SnGe9 in Cm, neutral Ge vacancy (site 8 of 9), 30-atom cell | DFT (LDA) | mean density of states in a window of roughly ±0.4 eV centred on EF: 0.208 states/eV per atom
Ta2W2GeSi7 in Cm, neutral N interstitial, 36-atom cell | DFT-PBEsol | mean density of states in a window of roughly ±0.4 eV centred on EF: 0.256 states/eV per atom
2H-NbSe2 in P63/mmc, neutral O interstitial, 24-atom cell | PBE+D3(BJ) | mean density of states in a window of roughly ±0.4 eV centred on EF: 0.530 states/eV per atom
fluorite-type chromium(II) hydride, Zr replacing Cr, 1 in 8 | revTPSS (remark: not the ground state) | mean density of states in a window of roughly ±0.4 eV centred on EF: 0.507 states/eV per atom | DOS spin polarization near EF: 17.91 % | total spin magnetic moment of the cell: 15.41 μB | highest spin magnetic moment among all atomic sites: 2.827 μB
MoReS2Te2 in Imm2 | DFT (r2SCAN) | mean density of states in a window of roughly ±0.4 eV centred on EF: 0.406 states/eV per atom
PdPb2 in I4/mcm, Pt replacing Pd, 25% Pt | DFT (r2SCAN) | mean density of states in a window of roughly ±0.4 eV centred on EF: 0.453 states/eV per atom
SrCu2O3 in Pmmn | DFT (r2SCAN) | mean density of states in a window of roughly ±0.4 eV centred on EF: 0.292 states/eV per atom
CoBi in P6_3/mmc | DFT (r2SCAN) | mean density of states in a window of roughly ±0.4 eV centred on EF: 0.856 states/eV per atom